Computed values

1. dissociation of adsorbed Cp into cyclo[CCHCHCHCH]* and H* on the Al/Sc-terminated Al3Sc(111) surface: harmonic transition-state theory on rev-vdW-DF2 (remark: this method missed its lab check on barriers) log10(k1/s⁻¹), forward step, T = 200 °C -2.6, log10(k1/s⁻¹), forward step, T = 300 °C 0.1, log10(k1/s⁻¹), forward step, T = 400 °C 2.0, log10(k_rev/s⁻¹) at 300 °C, per site at unit coverages 0.6
2. SiHOH(ads) → SiOH(ads) + H(ads) on tetragonal MoSi2(110) (Mo/Si termination): harmonic transition-state theory on rev-vdW-DF2 (remark: this method missed its lab check on barriers) log10(k1/s⁻¹), forward step, T = 200 °C 6.5, log10(k1/s⁻¹), forward step, T = 300 °C 7.7, log10(k1/s⁻¹), forward step, T = 400 °C 8.6, log10(k_rev/s⁻¹) at 300 °C, per site at unit coverages 7.9
3. surface reaction CH3CNCH3* → CH3NCCH2* + H* on the Si-terminated IrSi(011) surface (axes b < a < c): harmonic transition-state theory on optB88-vdW//rev-vdW-DF2 (remark: the same calculation in rev-vdW-DF2 missed its lab check on barriers) log10(k1/s⁻¹), forward step, T = 200 °C 0.4, log10(k1/s⁻¹), forward step, T = 300 °C 2.5, log10(k1/s⁻¹), forward step, T = 400 °C 4.0, log10(k_rev/s⁻¹) at 300 °C, per site at unit coverages 6.5
4. SiH3SiHSiH3(a) → SiH3SiH(a) + SiH3(a) at the Si-terminated Mo3Si(110) surface: harmonic transition-state theory on optB88-vdW//rev-vdW-DF2 (remark: the same calculation in rev-vdW-DF2 missed its lab check on barriers; an adsorbate has partly split) log10(k1/s⁻¹), forward step, T = 200 °C 8.8, log10(k1/s⁻¹), forward step, T = 300 °C 9.5, log10(k1/s⁻¹), forward step, T = 400 °C 10.0, log10(k_rev/s⁻¹) at 300 °C, per site at unit coverages 4.6